Simulation summary

- gaseous Pd(PF3)2⁺, doublet, cation of: bis(trifluorophosphine)palladium: ωB97X-D3(BJ) centre-to-ligand Pd–P distance 2.341 Å, P–Pd–P angle 180 deg